Simulation summary

Al$_{2}$Se$_{2}$S (space group Cm, No. 8); r2SCAN+D4 (remark: doubtful: it includes the strain energy of another functional's geometry); energy of mixing from Al2Se3 and Al2S3 in the P3m1 structure 5.932 meV/atom